At the r2SCAN level, potassium tungstate (C2/m) (+1.6% biaxial strain in the (001) plane) shows a mean electron effective mass of 0.61 electron masses. At the rev-vdW-DF2 level, Mo2SSe3 (P3m1) shows a calculated band gap of 0.76 eV.